Simulation summary

| compound | case | theory | remark | result |
|---|---|---|---|---|
| polar orthorhombic (Pca21) ZrO2 with Y on 12.5% of the cation sites and Nb on 12.5% of the cation sites | unstressed, disorder represented by a single Zr24Y4Nb4O64 quasirandom cell | r²SCAN+rVV10 | - | volumetric mass density 5.980 g/cm3; effective polar phonon frequency ω_eff 289 1/cm |
| w-Al0.75Sc0.25N:B with B at 8.33% of cation sites | (0001) thin film under +3% biaxial strain, one quasirandom Al32Sc12B4N48 supercell | r²SCAN+rVV10 | - | volumetric mass density 3.240 g/cm3; effective frequency of polar phonons polarized perpendicular to c 578 1/cm; c-axis effective polar phonon wavenumber 476 1/cm |
| GaN (wurtzite), Li content 2.08% and Zr content 4.17% of cation sites | unstressed, disorder represented by a single Ga45Zr2LiN48 quasirandom cell | r²SCAN+rVV10 | - | volumetric mass density 6.030 g/cm3; effective frequency of polar phonons polarized perpendicular to c 547 1/cm; c-axis effective polar phonon wavenumber 512 1/cm |
| Ta-doped t-ZrO2 (P42/nmc) with 12.5% of cation sites substituted and 3.12% of cation sites vacant for charge compensation | unstressed, disorder represented by a single Zr27Ta4O64 quasirandom cell | r²SCAN+rVV10 | the tetragonal cell is distorted, and is tetragonal only on average | volumetric mass density 6.529 g/cm3; effective polar phonon frequency ω_eff 220 1/cm |